DFT results

bare (110) face of tungsten, reaction [C4H9S]* + Si2Cl6 → Cl* + [C4H9S]Si(SiCl3)Cl2 at a full inhibitor layer of butanethiol (bound by BuSH → C4H9S* + ½ H2; 6.1 per nm²), less one molecule per cell,, 1.48 nm² cell, gas at 10 Pa
functional: transition-state theory on rev-vdW-DF2//r2SCAN+rVV10
remark: not checked against measurements; from a constrained structure, not a true saddle; the reference layer relaxed to a lower form; the top may be a constrained point on the way into the layer; with estimated vibrations
log10 of the net turnover frequency in s⁻¹ at 250 °C, neglecting competing reactions: -16.2
log10 of the net turnover frequency in s⁻¹ at 400 °C, neglecting competing reactions: -12.8
log10 of the net turnover frequency in s⁻¹ at 550 °C, neglecting competing reactions: -10.6

bare TiN(100), RuO4 adsorbed on a full inhibitor layer of hexafluoroacetylacetone (enol) (bound by Hhfac → C5HO2F6* + ½ H2; 2.8 per nm²), less one molecule per cell,, 1.78 nm² cell, gas at 10 Pa
functional: transition-state theory on rev-vdW-DF2//r2SCAN+rVV10
remark: not checked against measurements; its electronic state is in doubt; with estimated vibrations
log₁₀ of the equilibrium fractional surface coverage of the undissociated molecule at 250 °C, reactions excluded: 0.0

bare (0001) face of ruthenium, reaction RuO4 → RuO3* + O* at a full inhibitor layer of 1-octanethiol (bound by OctSH → C8H17S* + ½ H2; 5.7 per nm²), 1.57 nm² cell
functional: r2SCAN+rVV10
remark: not checked against measurements; from a constrained structure, not a true saddle; the inhibitors move aside, over an unknown barrier; the top may be a constrained point on the way into the layer
ETS − E(separated reactants): -0.18 eV
increase in TS energy caused by the inhibitor, relative to the uninhibited surface, each at its best site: 5.08 eV

bare (111) face of copper, reaction [C4H9S]* + TiI4 → I* + [C4H9S]TiI3 at a full inhibitor layer of butanethiol (bound by BuSH → C4H9S* + ½ H2; 6.1 per nm²), 1.48 nm² cell
functional: r2SCAN+rVV10
remark: an inhibitor lifts off the surface, over an unknown barrier; includes a rearrangement of the surface
Bader charge of the reacting Cu atom at the transition state: 0.13 e
Bader charge of the reacting S atom at the transition state: -0.48 e
Bader charge of the reacting Ti atom at the transition state: 1.72 e
Bader charge of the reacting I atom at the transition state: -0.70 e

amorphous HfO2 with 6.7 OH per nm², reaction C6H9* + H2O → BuCCH + OH* at a full inhibitor layer of 1-hexyne (bound by BuCCH + OH* → C6H9* + H2O; 5.0 per nm²), 1.19 nm² cell
functional: rev-vdW-DF2//r2SCAN+rVV10
remark: r2SCAN+rVV10 missed its lab check on layers' densities and losses; one patch of a glass that a learned potential made; other bonds change too; the reference surface relaxed to a lower form
ETS − EIS, with the adsorbed state as initial state (IS): 0.65 eV
ETS − E(separated reactants): -0.17 eV
reaction energy with the products still adsorbed, referenced to the separated reactants: -1.06 eV
reaction energy between isolated reactants and isolated products: -0.74 eV
byproduct desorption energy, E_des: 0.32 eV

amorphous Al2O3 surface bearing 7.2 OH groups per nm², bis(acetylacetonato)dioxomolybdenum adsorbed on a full inhibitor layer of aniline (bound by aniline + OH* → C6H6N* + H2O; 4.5 per nm²), less one molecule per cell,, 1.11 nm² cell
functional: r2SCAN+rVV10
remark: crowded by its periodic images; one patch of a glass that a learned potential made; the slab has a lower form
closest approach of the molecule's O to any inhibitor H atom: 2.34 angstrom
vertical distance of the precursor's Mo above the undisturbed layer's highest heavy atom: 1.5 angstrom
Bader net charge of the adsorbate: -0.03 e

NH2-functionalized α-cristobalite SiO2(101) (4.9 groups nm⁻²), MoOCl4 adsorbed, 1.63 nm² cell
functional: r2SCAN+rVV10
remark: the slab has a lower form; the surface is metastable, as it has a lower form
adsorption-induced dipole moment per cell, positive if its positive end points away from the surface: -0.79 e Å
ZPE correction to E_ads: 0.05 eV
ΔS_ads (harmonic, 250 °C, 1 bar): -185 J/(mol K)

disordered RuO2 layer on Ru(0001), with 3.8 OH per nm² (a model of ruthenium's native oxide), carrying the product of O-H* + MoOCl4 → O-MoOCl3* + HCl, reaction MoOCl3* + H2 → MoHCl3(OH)*, 1.57 nm² cell
functional: r2SCAN+rVV10
remark: one patch of a glass that a learned potential made
Bader charge of the reacting Mo atom at the transition state: 2.23 e
Bader charge of the reacting O atom at the transition state: -1.07 e

(2×1)-O/Mo(110) with 1/2 ML of O at 3-fold sites, reaction Ru(tmm)(CO)3 → Ru(tmm)(CO)2* + CO* (Ru(tmm)(CO)3 = tricarbonyl(trimethylenemethane)ruthenium), 1.12 nm² cell
functional: optB88-vdW//r2SCAN+rVV10
remark: not checked against measurements
reaction energy with the products still adsorbed, referenced to the separated reactants: -0.88 eV

adsorbate-free (111) surface of CoSi2 whose outermost trilayer is Si-Co-Si, MoCl5 adsorbed on a full inhibitor layer of aniline (bound by aniline → C6H6N* + H*; 3.6 per nm²), 1.10 nm² cell, gas at 10 Pa
functional: transition-state theory on r2SCAN+rVV10
remark: not checked against measurements; the adsorbed precursor is ionized, so this holds only at about one per cell; with estimated vibrations
log₁₀ of the equilibrium fractional surface coverage of the undissociated molecule at 400 °C, reactions excluded: -5.1

wurtzite-type CoO(0001) surface with a bridging OH coverage of 5.7 nm⁻² (model of the native oxide of Co), reaction Mo(NtBu)2(NMe2)2 → Mo(NtBu)2(NMe2)* + NMe2* (Mo(NtBu)2(NMe2)2 = bis(tert-butylimido)bis(dimethylamido)molybdenum), 1.40 nm² cell, gas at 10 Pa
functional: transition-state theory on HSE06-D3(BJ)//r2SCAN+rVV10
remark: r2SCAN+rVV10 missed its lab check on sticking probabilities; a lower path may exist; the product can fall back, so it assumes a further step that takes 1 s; with estimated vibrations
log10 of the net turnover frequency in s⁻¹ at 150 °C, neglecting competing reactions: -3.2
log10 of the net turnover frequency in s⁻¹ at 250 °C, neglecting competing reactions: -6.3
log10 of the net turnover frequency in s⁻¹ at 350 °C, neglecting competing reactions: -8.4
log10 of the net turnover frequency in s⁻¹ at 450 °C, neglecting competing reactions: -9.9

O-MoH(C5H5)2*-modified a-TiO2 (4.1 OH per square nanometre), the chemisorbed product of O-H* + MoCp2H2 → O-MoH(C5H5)2* + H2, reaction MoH(C5H5)2* + H2 → MoH2(C5H5)2* + H* (with that H on an atom that held the fragment, and then MoC10H12 leaves to the gas), 1.46 nm² cell, gas at 10 Pa
functional: transition-state theory on rev-vdW-DF2//r2SCAN+rVV10
remark: not checked against measurements; an approximate top, which may be no true saddle; an upper limit; one patch of a glass that a learned potential made; with estimated vibrations
log10 of the net turnover frequency in s⁻¹ at 150 °C, neglecting competing reactions: -4.6
log10 of the net turnover frequency in s⁻¹ at 250 °C, neglecting competing reactions: -3.0
log10 of the net turnover frequency in s⁻¹ at 350 °C, neglecting competing reactions: -1.8
log10 of the net turnover frequency in s⁻¹ at 450 °C, neglecting competing reactions: -1.0

AlN(0001), with NH2 on three in four of the top Al atoms and NH3 on the rest, carrying the product of Ru(PhEt)(Et-chd) → Ru(PhEt)* + Et-chd, H2 adsorbed, 1.00 nm² cell
functional: HSE06-D3(BJ)//r2SCAN+rVV10
remark: not checked against measurements; includes a rearrangement of the surface; the polar slab has an unscreened field; the precursor's own reaction is doubtful
molecular E_ads, negative for exothermic adsorption: -0.04 eV

amorphous Si2N2O surface terminated with 1.7 NH2, 3.4 OH and 3.4 NH groups per nm², (1-ethyl-1,4-cyclohexadiene)(ethylbenzene)ruthenium adsorbed, 1.18 nm² cell
functional: ωB97M-V//r2SCAN+rVV10
remark: not checked against measurements; one patch of a glass that a learned potential made; the slab has a lower form
molecular E_ads, negative for exothermic adsorption: -1.12 eV

amorphous Si3N4 with 4.3 NH2 and 4.3 NH per nm², reaction N-H* + MoCp2H2 → N-MoH2(C5H5)* + CpH (MoCp2H2 = bis(cyclopentadienyl)dihydridomolybdenum) at a full inhibitor layer of acetic acid (bound by AcOH + NH2* → C2H3O2* + NH3; 4.3 per nm²), less one molecule per cell,, 1.16 nm² cell
functional: rev-vdW-DF2//r2SCAN+rVV10
remark: not checked against measurements; its edge-sharing tetrahedra may be unusually reactive; one patch of a glass that a learned potential made; the slab has a lower form
ETS − E(separated reactants): 2.74 eV
ETS − EIS, with the adsorbed state as initial state (IS): 3.50 eV
increase in TS energy caused by the inhibitor, relative to the uninhibited surface, each at its best site: 1.38 eV
reaction energy with the products still adsorbed, referenced to the separated reactants: 2.08 eV
reaction energy between isolated reactants and isolated products: 2.37 eV

clean c-TaN(100), distorted, tricarbonyl(1,3-cyclohexadiene)ruthenium adsorbed, 1.54 nm² cell
functional: transition-state theory on r2SCAN+rVV10
remark: not checked against measurements; a structure isn't fully relaxed; the ideal slab's distortion is peculiar to this cell
kB T² d ln k_des/dT for molecular desorption at 250 °C: 3.28 eV
log10 of the prefactor of molecular desorption in s⁻¹ at 250 °C: 21.9
common logarithm of k_des in s⁻¹ for the molecularly adsorbed species leaving intact at 150 °C: -17.1
common logarithm of k_des in s⁻¹ for the molecularly adsorbed species leaving intact at 250 °C: -9.6
common logarithm of k_des in s⁻¹ for the molecularly adsorbed species leaving intact at 350 °C: -4.6
common logarithm of k_des in s⁻¹ for the molecularly adsorbed species leaving intact at 450 °C: -1.0

a-MoO3 with 4.1 OH/nm² (Mo native oxide model), reaction [C4H10O3P]* + Ru(tmm)(CO)3 → [C4H10O3P]Ru(tmm)(CO)2* + CO (Ru(tmm)(CO)3 = tricarbonyl(trimethylenemethane)ruthenium) at a full inhibitor layer of butylphosphonic acid (bound by BuPO3H2 + OH* → PC4H10O3* + H2O; 3.4 per nm²), 1.46 nm² cell
functional: HSE06-D3(BJ)//r2SCAN+rVV10
remark: not checked against measurements; one patch of a glass that a learned potential made
reaction energy with the products still adsorbed, referenced to the separated reactants: 0.95 eV
reaction energy between isolated reactants and isolated products: 1.11 eV

bare Mo(110) versus β-Si3N4(0001) with 6.0 Cl and 6.0 NH per nm², initial uptake of MoCl5 with no inhibitor, precursor at 10 Pa
functional: transition-state theory on optB88-vdW//r2SCAN+rVV10 (no better than guessing on published processes)
remark: r2SCAN+rVV10 missed its lab check on sticking probabilities; first steps on ideal surfaces, not a film's selectivity; the limits are for a further step that takes 1 s or no time; this approach missed its lab check on selectivity; uptake on Mo(110) may be too high
lower limit of log10 of the uptake rate on Mo(110) over that on chlorinated Si3N4 (550 °C): 12.7
upper limit of log10 of the uptake rate on Mo(110) over that on chlorinated Si3N4 (550 °C): 14.3

Si(100)-2×1 fully covered by H–Si–Si–OH dimers with the same orientation along the row, reaction O-[C3H9Si]* + HfCl4 → O-HfCl3* + [C3H9Si]Cl at a full inhibitor layer of (dimethylamino)trimethylsilane (bound by SiMe3(NMe2) + H* → SiC3H9* + C2H7N; 3.4 per nm²), 1.18 nm² cell, gas at 10 Pa
functional: transition-state theory on r2SCAN+rVV10
remark: not checked against measurements; from a constrained structure, not a true saddle; the final products' energy is unknown; with estimated vibrations
log10 of the net turnover frequency in s⁻¹ at 150 °C, neglecting competing reactions: -37.8
log10 of the net turnover frequency in s⁻¹ at 250 °C, neglecting competing reactions: -30.8
log10 of the net turnover frequency in s⁻¹ at 350 °C, neglecting competing reactions: -26.0

clean NiAl(110), reaction Ru(EtCp)2 → C14H17Ru* + H* (by C-H scission; Ru(EtCp)2 = bis(ethylcyclopentadienyl)ruthenium) at a full inhibitor layer of butanethiol (bound by BuSH → C4H9S* + ½ H2; 6.5 per nm²), less one molecule per cell,, 0.92 nm² cell
functional: r2SCAN+rVV10
remark: the reference layer relaxed to a lower form
Bader charge of the reacting Al atom at the transition state: 1.77 e
Bader charge of the reacting C atom at the transition state: -0.27 e
Bader charge of the reacting H atom at the transition state: -0.23 e

bare (111) face of rhodium, MoO2Cl2 adsorbed on a full inhibitor layer of (dimethylamino)trimethylsilane (bound by SiMe3(NMe2) → SiC5H14N* + ½ H2; 2.0 per nm²), 0.99 nm² cell, gas at 10 Pa
functional: transition-state theory on rev-vdW-DF2//r2SCAN+rVV10
remark: not checked against measurements; its electronic state is in doubt; r2SCAN+rVV10's magnetism here may be an artefact; with estimated vibrations
log₁₀ of the equilibrium fractional surface coverage of the undissociated molecule at 400 °C, reactions excluded: -1.4